junction between AlSb$_{0.25}$As$_{0.75}$ and aluminum arsenide on a (001) AlAs substrate by HSE06 + SOC -> ΔE$_{c}$ (AlAs relative to AlSb0.25As0.75) 0.0580 eV, ΔE$_{v}$ (AlSb0.25As0.75 relative to AlAs) 0.504 eV, computed band gap E$_{g}$ of AlSb0.25As0.75 1.43 eV, computed band gap E$_{g}$ of AlAs 1.99 eV
HfMoP (space group P-62m) by r2SCAN meta-GGA -> net magnetization 0.0 Bohr magnetons per atom
monolayer molybdenum ditelluride stacked on monolayer germanium selenide by r²SCAN+rVV10 with HSE06 band edges -> ΔE$_{c}$ (MoTe$_{2}$ relative to GeSe) -0.571 eV
junction between Al$_{0.4375}$In$_{0.5625}$P and GaSb$_{0.4375}$P$_{0.5625}$ on a (001) Al$_{0.0625}$Ga$_{0.9375}$As substrate by HSE06 + SOC -> ΔE$_{c}$ (GaSb0.4375P0.5625 relative to Al0.4375In0.5625P) 0.152 eV, ΔE$_{v}$ (Al0.4375In0.5625P relative to GaSb0.4375P0.5625) -1.01 eV, computed band gap E$_{g}$ of Al0.4375In0.5625P 2.20 eV, computed band gap E$_{g}$ of GaSb0.4375P0.5625 1.35 eV